Crystal & Case & Theory & Remark & Result \\
\hline
fluorinated monoclinic HfO2(-111), with 18.3 F per nm² & surface F atom (bonded to Hf, and to Ta of the adsorbate; 0.1 Å above the adsorbate-free surface's top heavy atom) beside intact adsorbed TaCl5, coverage 0.76 per nm² & HSE06 ΔSCF on r2SCAN+rVV10 geometries & its lab check passed, but had no case like this; the surface is metastable, as it has a lower form; partly dissociated, with a bond stretched by over 18%; a bond of the surface opens & core-level F 1s binding energy (from the vacuum level of the adsorbate-free surface, calibrated to one measured line) 692.98 eV \\
alpha-quartz silicon dioxide & $\mathrm{Na_{i}}$-$\mathrm{N_{O}}$ complex, charge +1, spin 1/2, about C1 symmetry, nucleus: Si with 3 O at 1.60 to 1.61 Å and 1 N at 1.73 Å, 1.73 Å from the atom with the most spin & DD-PBE0 on HSE06 geometries & - & net spin on the atom (in its Voronoi cell) 0.005 electrons \\